Simulation summary

InGaZnO4 in non-crystalline form, reaction Ga-O + HCl → Ga-Cl + H-O of one molecule with one Ga-O bond, at one 1.87 Å bond picked as typical, with the attacked Ga bonded to 5 O, and the leaving O to 1 Ga, 2 Zn and 1 In at angles of 103°, 106° and 131° to the bond, in the product by r²SCAN+rVV10 (remark: a learned potential made the glass; other bonds change too; the molecule falls apart with no barrier; the attacked bond doesn't fully break) -> distance from the attacked Ga to the leaving O 2.01 Å, distance from the attacked Ga to the molecule's Cl 2.27 Å, distance from the molecule's Cl to the transferred H 3.71 Å, distance from the leaving O to the transferred H 1.00 Å
Ga2O3 in non-crystalline form, reaction Ga-O + HCl → Ga-Cl + H-O of one molecule with one Ga-O bond, product, from one representative scissile bond (1.85 Å) with the attacked Ga centre bound to 4 O and the leaving-group O bound to 3 Ga at 113° and 130° to the scissile bond by r²SCAN+rVV10 (remark: a learned potential made the glass; other bonds change too; the molecule falls apart with no barrier; the attacked bond doesn't fully break) -> distance from the attacked Ga to the leaving O 1.97 Å, distance from the attacked Ga to the molecule's Cl 2.43 Å, distance from the molecule's Cl to the transferred H 3.66 Å, distance from the leaving O to the transferred H 0.99 Å